{"formula": "Cs2Te", "sg": "Fm-3m, #225", "case": "(111) face", "xc": "r²SCAN+rVV10", "surface energy [J/m²]": 0.17}
{"formula": "ScAlSiO5", "sg": "P21/c, #14", "xc": "DFT (r2SCAN)", "ΔE vs. competing phases [meV atom⁻¹]": 57, "cohesive energy E_c [eV/atom]": 6.65}
{"formula": "Al2VSe4", "sg": "P-3m1", "xc": "r²SCAN+rVV10", "bulk elastic modulus [GPa]": 37}
{"formula": "KSb", "sg": "P21/c", "xc": "r²SCAN+rVV10", "bulk elastic modulus [GPa]": 18}
{"formula": "NH4CuF3", "sg": "Pna21, #33", "xc": "DFT (r2SCAN)", "largest atomic magnetic moment [μB]": 0.73, "magnetization [T]": 0.00, "energy of the lowest non-ferromagnetic order relative to the ferromagnetic state [meV per magnetic atom]": -46}
{"formula": "Co2IrAl4", "sg": "P4/mmm", "xc": "DFT (r2SCAN)", "modulus of rigidity [GPa]": 93, "E-modulus [GPa]": 233}
{"formula": "Mg4HfN4", "sg": "R-3m, #166", "xc": "DFT (r2SCAN)", "V/N [Å³/atom]": 11.6}
{"formula": "KCaAsO4·8H2O", "sg": "Amm2", "xc": "r²SCAN+rVV10", "modulus of rigidity [GPa]": 17, "E-modulus [GPa]": 45}
{"formula": "YPt4In", "sg": "Cmc21, #36", "xc": "DFT (r2SCAN)", "V/N [Å³/atom]": 18.2}
{"formula": "SrSb2Te4", "sg": "Pnma, #62", "xc": "DFT (r2SCAN)", "ΔE_f [eV/atom]": -0.62}
{"formula": "TiTcO4", "sg": "C2/m, #12", "xc": "a test of r²SCAN+U's magnetic order (no splitting calculated)", "remark": "not an altermagnet", "mean AM spin splitting at the HSE06 level [eV]": 0.000}
{"formula": "Zr2Zn2In", "sg": "Cmmm", "case": "no spin", "xc": "DFT (r2SCAN)", "V/N [Å³/atom]": 18.9}